the gas-phase dissociative ionization e⁻ + NHiPr → (CH3)2CNH + H⁺ + 2 e⁻, parent molecule: isopropylaminyl radical
functional: PBE0-D3(BJ)//ωB97X-D3(BJ)
remark: not checked against measurements
thermochemical threshold energy at 0 K: 14.68 eV

gas-phase ion-pair formation e⁻ + SiMe(OMe)2 → Si(OMe)2⁺ + CH3⁻ + e⁻
functional: ωB97M-V//ωB97X-D3(BJ)
remark: not checked against measurements
thermochemical threshold energy at 0 K: 10.10 eV

Cl-loss channel forming CBr₂⁻ in DEA to gaseous CClBr₂
functional: CCSD(T)//ωB97X-D3(BJ)
remark: not checked against measurements
thermochemical threshold energy at 0 K: 0.93 eV

the gas-phase ion-pair formation e⁻ + GeCl3(OtBu) → GeCl3⁻ + OtBu⁺ (rearranged) + e⁻
functional: r2SCAN-D4//ωB97X-D3(BJ)
remark: not checked against measurements
thermochemical threshold energy at 0 K: 5.64 eV

the gas-phase dissociative ionization e⁻ + Si(iPr)4 → Si(iPr)3 + iPr⁺ + 2 e⁻
functional: r2SCAN-D4//ωB97X-D3(BJ)
remark: not checked against measurements
thermochemical threshold energy at 0 K: 10.50 eV

gas-phase electron-impact dissociative ionization IrI(CO)₂ + e⁻ → I⁺ + Ir(CO)₂ + 2e⁻
functional: r2SCAN-D4//ωB97X-D3(BJ)
remark: not checked against measurements; includes a large, rough spin-orbit shift
thermochemical threshold energy at 0 K: 13.42 eV

electron-induced dipolar dissociation of gaseous SnF(NH₂) into F⁻ and Sn(NH₂)⁺
functional: ωB97M-V//ωB97X-D3(BJ)
remark: not checked against measurements
thermochemical threshold energy at 0 K: 8.48 eV

electron-induced dipolar dissociation of gaseous RuOCl into Cl⁻ and RuO⁺
functional: PBE0-D3(BJ)//ωB97X-D3(BJ)
remark: not checked against measurements; a ground state's spin is unsure
thermochemical threshold energy at 0 K: 8.89 eV